Calculated properties

hybrid DFT (HSE06) gives a (1 0 0)-oriented CdCsAs surface (space group P4/nmm, #129) (9.2 Å film) a CBM depth below vacuum of 2.24 eV. DFT-LDA gives RhMo2V3 (space group P4/mmm, #123) a calculated band-gap energy of 0.00 eV. DFT (r2SCAN) gives a neutral Al vacancy (site 3 of 3) in Al5InAs6 (space group P1, #1) (36-atom cell) an average outward displacement of the defect's nearest neighbors of -0.173 Å and a largest host-atom relaxation distance of 0.320 Å. HSE12s+SOC predicts that V2WMoSi8 (space group P2/m) has an electronic DOS in a window of about ±0.4 eV centered on the Fermi energy of 0.267 states/eV per atom. hybrid DFT (HSE06) predicts that a Sn-on-Ge substitution (4-fold site) in Au4MgSr2Ge3 (space group C222, #21) (1 in 9) (remark: doubtful: it includes the strain energy of another functional's geometry) has a substitution energy E_sub of -0.37 eV. DFT-LDA gives a neutral Mo vacancy (next to 3 S and 3 Se) in Mo2SSe2Te (space group P3m1, #156) (24-atom cell) (remark: doubtful) a total spin moment ms of the cell of 0.365 Bohr magnetons and a maximum atom-resolved spin moment of 0.025 Bohr magnetons. hybrid DFT (HSE06) predicts that ordered Sr0.5Ca0.5Bi3 (space group P4/mmm, #123) (remark: doubtful) has an electronic DOS in a window of about ±0.4 eV centered on the Fermi energy of 0.476 states/eV per atom. r²SCANh gives a neutral Al antisite on the In site (site 2 of 2) in AlIn3P2Sb2 (space group Amm2, #38) (32-atom cell) a calculated maximum gap around the Fermi energy of 0.854 eV and a calculated energy gap between occupied and unoccupied states of 0.854 eV. DFT-LDA gives a (10-11)-oriented Bi3SnAu3 surface (space group R-3, #148) (13.6 Å film) a work function φ of 4.28 eV. DFT (PBEsol) gives a neutral Sc interstitial in Y3ScO (space group Pm-3m) (35-atom cell, from the pure elements) an E_form of 3.29 eV. DFT (r2SCAN) gives Al2GaInBSb5 (space group Cm, #8) an average volume per atom of 27.9 Å³ per atom. DFT (r2SCAN) predicts that a neutral Fe vacancy (next to 6 Fe, 4 Ti and 4 Zr) in Fe3Ti2Zr (space group P4/mmm, #123) (54-atom cell, from the pure elements) (remark: doubtful) has an E_form of 0.90 eV. hybrid DFT (HSE06) predicts that S substituting for As (site 1 of 2) in In4NAs3 (space group Amm2) (1 in 12) has a substitution energy E_sub of -1.03 eV. vdW-DF3-opt2 predicts that a neutral N interstitial in Hf2InN (space group R3m) (28-atom cell, from the pure elements) (remark: doubtful: it includes the strain energy of another functional's geometry) has an E_form of -0.11 eV. AM05 predicts that a W-on-Fe substitution in FeLa2LiO6 (space group R-3, #148) (1 in 4) (remark: not the ground state) has a total spin moment ms of the cell of 8 Bohr magnetons and a maximum atom-resolved spin moment of 2.083 Bohr magnetons. PET-OMat-S (machine-learned potential) predicts that a neutral Zn vacancy (next to 4 S) in Zn2Cd2S3Se (space group P2, #3) (32-atom cell, from the pure elements) has an E_form of 3.87 eV.